At the PBE0 level, Ag$_4$TaVP$_2$O$_{12}$ (#8) (remark: doubtful: it includes the strain energy of another functional's geometry) shows an energy of mixing from Ag2VPO6 and Ag2TaPO6 in the C2/m structure of 7.919 meV/atom.